Q: What does r2SCAN+rVV10 give for the reaction O-H* + AlMe2Cl → O-AlMe2* + HCl (first ligand exchange) on α-Al2O3(0001) hydroxylated to 15.3 bridging OH/nm² (1.37 nm² cell)?
A: The newly formed Al–O bond distance in the final state is 1.80 Å.